BEEF-vdW gives Ir3RhCo4Al8 [P4/mmm] a density of states within about 0.4 eV of the Fermi level of 0.347 states/eV per atom, a spin polarisation near the Fermi level of 14.38 %, a largest spin moment on one atom of 0.464 μB and an energy of mixing from RhCoAl2 and IrCoAl2 in the P4/mmm structure of -4.974 meV/atom.